Si dangling bond (backed by three N) with added Cl near the interface of SiO2 on Si3N4 (model 2), 2.3 Å from interface 1 on the amorphous Si3N4 side by HSE06 (remark: one site in one model; the site was built around H, so may be tight; a lower structure may be missing; not checked against measurements) => chlorine binding energy (positive when bound, relative to the free atom) for a charge-conserving reaction at q = 0 4.19 eV, energy released on binding a free Cl atom, with the Fermi level at the valence-band maximum of amorphous Si3N4 2.80 eV, binding energy with respect to atomic Cl (positive = exothermic binding) at EF = EV + Eg/2 of amorphous Si3N4 4.19 eV, chlorine binding energy (positive when bound, relative to the free atom) for EF at the bottom of the conduction band of amorphous Si3N4 2.43 eV
Al diffusing along the (10-11)[1-210] STGB of hcp Ru by PBEsol (remark: the same calculation in r2SCAN missed its lab check) => energy of substitutional Al relative to the lowest-energy Al configuration there 0.00 eV, energy of substitutional Al paired with an Ru-site vacancy, relative to the lowest-energy Al state there 2.09 eV
HfZrO4 (P21), Re on Zr's site, an ordered alloy by r²SCAN with HSE06 band edges (remark: spin-orbit coupling matters here, and is left out; less sure for a partly filled d or f shell; the host's gap may be too narrow) => trap level Et − Ev (+2/+3) 1.63 eV, trap depth Ec − Et (+2/+3) 4.08 eV, trap level Et − Ev (+1/+2) 1.90 eV, trap depth Ec − Et (+1/+2) 3.81 eV, trap level Et − Ev (0/+1) 3.07 eV, donor ionization energy (0/+1) 2.63 eV
interstitial H near the orthorhombic HfO2(100)/amorphous SiO2 interface, 1.0 Å deep in the amorphous SiO2 measured from interface #2, number of bonds: 1 to O for charge +1 e, 1 to Hf and 1 to Si for charge -1 e by TASK (remark: one site in one model; a metastable level in HSE06; the H stays a proton, with its electrons on the stack's own atoms; the same calculation in HSE06 missed its lab check) => ε(+1/0) − E_VBM (orthorhombic HfO2) 5.19 eV, ε(0/-1) − E_VBM (orthorhombic HfO2) 2.98 eV
unmodified platinum (111), ordered monolayer of the carboxylic acid C12H24O2 (R-COOH → RCOO* + ½ H2, R = undecyl), 1-molecule cell, 5 molecules/nm² by rev-vdW-DF2 (remark: this kind of calculation missed its lab check) => adlayer thickness from the outermost atom of the uncoated surface to that of the adsorbates, disregarding hydrogen 14.9 Å
Ta (110) surface, no adsorbates, etch step CH3F(g) → CH3 (on 3 Ta) + F (on 3 Ta) (CH3F breaking its C-F bond), periodic surface cell, 1.23 nm² in area by rev-vdW-DF2//r²SCAN+rVV10 (remark: not checked against measurements) => E(TS) − E(adsorbed state) 0.45 eV, energy of the transition state relative to the isolated reactants 0.14 eV, Eb,rev 3.44 eV, overall barrier (largest rise from any state to a later one) 0.45 eV
otherwise clean GaN(10-10), reaction NH3(g) + CH3* → NH2* + CH4(g) (exchange with a surface group; the molecule's H atom bonds to the surface group's C atom, and the rest of the molecule stays on the surface) at a surface Ga atom, a neighbouring N bears H, 1.32 nm² cell by ωB97M-V//r²SCAN+rVV10 (remark: not checked against measurements) => adsorption energy before reaction (negative if bound) -1.66 eV, ΔE_rxn from the separated reactants to the separated products -0.42 eV, ΔE_rxn from the separated reactants to the adsorbed products, prior to desorption -0.74 eV, desorption energy of the gaseous product 0.32 eV
decomposition of SiH2I2* to SiHI2* + H* over silicon-terminated CoSi2(111) with preadsorbed chlorine (9.0 atoms/nm²), slab area 1.12 × 10⁻¹⁴ cm² per cell by optB88-vdW//rev-vdW-DF2 (remark: the same calculation in rev-vdW-DF2 missed its lab check on clean surfaces' barriers; the surface itself rearranges; the layer rearranges into a higher form than its reference, and a lower one may exist; may include a further rebuilding of the surface) => Ea from the adsorbed reactant 2.00 eV, reverse activation barrier from the separately adsorbed products 0.55 eV, apparent activation energy relative to the gas-phase reactant 1.47 eV
Ir(111) (clean), band of the symmetric Si-F stretch of F bonded to Si (one mode per cell) at the reacting site before the step F* + SiF3* → SiF4 (earlier: SiF4 dissociates at its bond to F), computational cell 1.0 nm² in area by r²SCAN+rVV10 (remark: not checked against measurements) => IIR per cell (E ⊥ surface) 83 km/mol
Si–O bond cleavage in Si(OH)2F-OSi(OH)3 (a cluster model of SiO2) by H3PO4 in aqueous solution, 1 extra explicit H2O, 1 M etchant, associative mechanism by PBE0-D3(BJ)/SMD//B3LYP-D4 (remark: this method missed its lab check; the change with temperature is unreliable) => log10 of the per-bond transition state theory rate in s⁻¹ at 80 °C in 1 M etchant 3.4, log10 of the per-bond transition state theory rate in s⁻¹ at 160 °C in 1 M etchant 3.2
amorphous GaZnO_x (Ga/Zn = 1/5), O atom (bonded to 1 Ga and 2 Zn at 1.87 to 2.00 Å), defect-free, melt-quenched sample 5 by r2SCAN (remark: such values missed their lab check; a learned potential made the glass) => ¹⁷O quadrupolar coupling constant C_Q 5.04 MHz, EFG tensor asymmetry 0.31
amorphous InGaZnO_x (In/Ga/Zn molar ratio 2/1/2), O atom (bonded to 3 In and 1 Zn; 3.39 Å from the defect) at an O vacancy (charge 0; the missing O was bonded to 2 In and 1 Ga; nearest metals In at 1.5 Å, In at 2.0 Å, Ga at 2.1 Å, Ga at 3.2 Å and Zn at 3.4 Å) by r2SCAN (remark: not checked against measurements; a learned potential made the glass; with the core hole its sign may differ) => ΔEB(O 1s, initial state) with respect to the pristine-film O average 0.01 eV, initial-state ΔBE(O 1s) vs. the same atom without the defect -0.12 eV
non-crystalline SiO2 bearing 4.1 fluorine atoms per nm², etch step (*O)3SiF + ClF3(g) → (*O)2SiF2 + *OClF2 (ClF3 breaking the Si-O back bond), Si site with initial bond lengths Si-F 1.56 Å and Si-O 1.61, 1.62, 1.64 Å, breaking the 1.64 Å bond, 1.45 nm² cell by rev-vdW-DF2//r²SCAN+rVV10 (remark: r2SCAN+rVV10 missed its lab check on barriers; a lower path may exist; one patch of a glass that a learned potential made; one site of one small amorphous model; the surface is metastable, as it has a lower form) => E_act (adsorbed reactants → TS) 0.71 eV, E(TS) − E(separated reactants) 0.28 eV, Ea (reverse) 1.50 eV, overall energy barrier (largest rise from any state to a later one) 0.71 eV
single Y adatom on the Au(111) surface by transition-state theory on RPBE with r²SCAN+rVV10's prefactor (remark: the same calculation in r2SCAN+rVV10 missed its lab check on barriers; the prefactor is assumed, and may be tenfold off; only a scale, as the barrier is under 3 kT) => exchange rate per path with a surface atom at 250 °C 2.3e+11 s⁻¹, exchange rate per path with a surface atom at 400 °C 3.9e+11 s⁻¹
amorphous InGaZnO_x (In/Ga/Zn molar ratio 5/1/6), O atom (bonded to 2 In and 2 Zn; 3.13 Å from the defect) at interstitial H (charge +1; as a hydroxyl; nearest metals In at 2.6 Å, In at 2.7 Å, In at 2.7 Å, Zn at 2.9 Å and Ga at 2.9 Å) by LAK on r²SCAN geometries (remark: such values missed their lab check; a learned potential made the glass; includes a lasting rearrangement of the glass; the sign means little, as η is near 1) => ¹⁷O quadrupolar coupling constant C_Q -2.27 MHz
interstitial oxygen close to the interface of m-ZrO2(001) with amorphous SiO2, 3.6 Å into the monoclinic ZrO2 from interface 1, bonded to 1 O + 3 Zr at charge +2, bonded to 3 Zr at charge -2 by r2SCAN (remark: one site in one model; a metastable level in HSE06; includes a wider rearrangement of the stack; the defect moves or rebonds away from this site; its depth differs with its charge; the same calculation in HSE06 missed its lab check) => (-1/-2) charge transition level above the VBM of monoclinic ZrO2 0.15 eV
GaSe (4 layers, AbbA BccB AbbA BccB stacking from the bottom up), anion positions in capital letters, lowest atomic plane first by rev-vdW-DF2 (remark: not checked against measurements; sensitive to the choice of valence shells) => interlayer adhesion energy per interface 15.64 meV Å⁻²
monoclinic IGZO (P2/m), (V_{Ga} + Zn_{Ga}) complex, cation-ordered cell, M = 3 μB at charge +1, M = 2 μB at charge 0, metastable structure in charge state +1 by HSE06 (remark: the same atoms are lower as another defect; such energies were too low in their lab check) => classical (Franck-Condon) emission energy for radiative electron capture at charge +1 1.60 eV, vertical valence-band-to-defect transition energy, initial charge +1 1.42 eV
C on the N site at the (11-21) twin boundary in WC-type TaN, most stable site, solute coverage of 1 atom per 0.66 nm² by r2SCAN => closest C-Ta separation at the solute atom 2.19 Å, closest C-N separation at the solute atom 2.82 Å, atoms-in-molecules (AIM) charge of the C solute atom -1.75 e, atomic volume of the C solute (Voronoi) 10.8 Å3
third transition state for F⁻ attack on the Si-N bond of SiF3-N(SiH3)2, a cluster model of Si3N4, in aqueous solution, 2 further explicit waters, etchant at 1 mol/L, associative path; at this point: 2 H transfers by B3LYP-D4/C-PCM => length of the Si–N bond to the leaving group 1.954 Å, magnitude of the unstable-mode frequency 1331 cm-1
Y/P co-substituted Pca2₁ HfO2 (Y on 3.12% of cation sites, P on 3.12% of cation sites), stress-free, one Hf30YPO64 SQS, monodomain, 1 = long axis, 3 = polarization direction with fluorite as the nonpolar reference by r²SCAN+rVV10 (remark: not checked against measurements) => stiffness coefficient C11 362 GPa, stiffness coefficient C22 381 GPa, stiffness coefficient C33 376 GPa, stiffness coefficient C23 136 GPa, stiffness coefficient C13 116 GPa, stiffness coefficient C12 141 GPa
ZrO2(001) (monoclinic, clean surface), ordered monolayer of the phosphonic acid C6H7O3P (R-PO(OH)2 → RPO3H* + H*, R = phenyl, H* on a surface anion) by r²SCAN+rVV10 on rev-vdW-DF2 geometries (remark: not checked against measurements; the surface may rebuild to a lower form; a small difference, which magnifies errors; at one density or more, includes a rearrangement of the surface; at one density or more, protons moved, so the layer isn't quite the equation's product) => differential reaction energy per molecule from 2.48 to 3.73 molecules/nm² (negative = favorable) -3.0 eV
Ni(TMEDA)Cl2* + AlH2* → Ni(TMEDA)Cl* + AlH2Cl* on Al-terminated NiAl(100), tmeda: tetramethylethylenediamine by optB88-vdW//rev-vdW-DF2 (remark: the same calculation in rev-vdW-DF2 missed its lab check; the barrier may be too low, as DFT didn't follow the whole path; the barrier may be far too high, as the path may not begin at the reactant's lowest pose) => ETS − EIS, with the reactants adsorbed separately as the initial state 0.87 eV
amorphous InZnO_x (In/Zn = 5/1), O atom (neighbours In at 2.11 Å (which has 5 O), In at 2.25 Å (6 O), In at 2.30 Å (5 O), In at 2.34 Å (6 O); 2.25 Å from the defect) at an O vacancy (charge +2; the missing O was bonded to 4 In; nearest metals In at 2.3 Å, In at 2.7 Å, In at 2.7 Å, In at 2.8 Å and In at 3.4 Å), 1 eV smearing, energy calibration from the experimental ZnO peak position by LAK with a full core hole on r²SCAN geometries (remark: such values missed their lab check; a learned potential made the glass) => O K-edge absorption threshold (taken at a cross-section of 0.25 Mb) 531.49 eV, E_centroid (O K-edge XAS, 528–548 eV) 537.57 eV, O K-edge XAS peak position (1st of 2 peaks) 533.0 eV, absorption peak position E_peak at the O K edge (peak 2 of 2) 536.8 eV